We ran r²SCAN on Al2As5Ga2In [I-4m2, no. 119] and found that its electron effective mass is 0.08 electron masses.
We ran r²SCAN on Cl4H2KRb [I422, no. 97] and found that its electron effective mass is 0.43 electron masses.